Simulation summary

formula & space group & system & functional & remark & result \\
\hline
PtAg8 (001) surface & No. 139 & 4.0 Å film & r2SCAN & - & mean nearest-neighbour distance 2.780 Å; extent of the slab's atomic coordinates along the surface normal 2.171 Å; closest atom–atom distance 2.746 Å \\
Mg6AuGa & - & (100)-oriented film, about 7 Å thick ({110} on the underlying tetragonal axes), with Al for the outermost Mg & HSE06 & - & calculated energy gap 0.00 eV \\
YGe2NbO6 (010) surface & No. 38 & 12.4 Å film & HSE06 & - & electron affinity (EA) 2.95 eV \\
Pd3Ag7 & No. 2 & platinum on the silver site (Pt_Ag) (site 3 of 4), 1 in 21 & PBEsol & - & N(E) within ~0.4 eV of EF 0.342 states/eV per atom \\
NbMo2SiC4 & No. 156 & - & r2SCAN & - & a 3.235 Å; lattice parameter c 11.07 Å \\
KGeO6I & No. 149 & - & MACE-MPA-0 (machine-learned potential) & - & elastic stiffness coefficient c44 11.82 GPa; Poisson's ratio from the Hill-averaged bulk and shear moduli 0.277; vL (polycrystal) 4.594 km s⁻¹; vt (polycrystal) 2.552 km s⁻¹; θD from the mean sound velocity 338.2 K \\
RuCrP2 & Pmc21 & (010) surface, 12.2 Å film & vdW-DF3-opt1 & doubtful: it includes the strain energy of another functional's geometry & γ_surf 2.61 J m⁻² \\
ordered In0.5Al0.5P & No. 25 & neutral missing phosphorus atom (V_P) (site 3 of 6), 24-atom cell & r2SCAN & - & avg. 1NN radial relaxation around the defect (+ outward, − inward) -0.139 Å; maximum host-atom displacement 0.668 Å \\
La3GaO & No. 166 & nitrogen on the oxygen site (N_O), 1 in 7 & PBEsol & - & substitution energy 2.67 eV \\
InGaAl4N2P4 & Cm & - & r²SCAN-L & - & average electron effective mass 0.20 m0 \\
Ba3TiFe2O9 & No. 164 & neutral interstitial lithium atom (Li_i), 30-atom cell & PBEsol+DMFT & - & largest paramagnetic-state d-shell local moment at long times 4.034 μ_B; max. d-shell μ_inst 4.151 μ_B \\
BaCoNiP2 & I-4m2 & (100) surface, 3.8 Å film & r2SCAN & - & N(E) within ~0.2 eV of EF 0.777 states/eV per atom \\